DFT results

We ran Boltzmann equation in r2SCAN+rVV10 on CuAu-ordered GaSb$_{0.5}$As$_{0.5}$ and found that its ratio of coherence conductivity κ$_{c}$ to total lattice thermal conductivity κ$_{L}$ at 300 K (BTE with the r2SCAN functional) is 0.00 %, its anisotropy factor κ$_{lat}$(max)/κ$_{lat}$(min) at T = 300 K from the BTE with the r2SCAN meta-GGA is 1.16, its smallest eigenvalue of the κ$_{L}$ tensor at 300 K (r2SCAN-BTE) is 24.40 W/(m·K), its mean relative phonon linewidth at 300 K (BTE, r2SCAN) is 0.60 % and its isotropically averaged lattice contribution to the thermal conductivity at 300 K (vdW-corrected r2SCAN) is 27.0 W/(m·K).

When the copper titanium selenide CuTi$_{4}$Se$_{8}$ (F$\bar{4}$3m, no. 216) is calculated with Meep, on r2SCAN+rVV10, the 365 nm extinction ratio as a wire-grid polarizer is 21.1 dB and the wire grid polarizer transmission (365 nm) is 69 %.